Q: What does PET-OMat-S+D3(BJ) (machine-learned potential) give for a 2D sheet of ZrPt3SeS7 (remark: doubtful: the cell and its end members may not have kept one structure)?
A: The E_mix (reference: Pt4SeS7 and Zr4SeS7 sheets of the same type) is 59.32 meV per atom.